Simulation summary

When orthorhombic barium niobium tungsten oxide (BaNb2WO6) in Amm2, #38 (no spin) is calculated with r2SCAN meta-GGA, the calculated Eg (direct) is 1.72 eV.

When tetragonal TiSiSb in P4/nmm, #129 is calculated with r2SCAN meta-GGA, the formation energy is -0.5 eV per atom.